r2SCAN+rVV10 run on K3LuI6 [C2] finished: net spin moment = 0.00 μB/atom
HSE06+D3 run on MgPtO2(OH)2 [Pm] finished: net spin moment = 0.00 μB/atom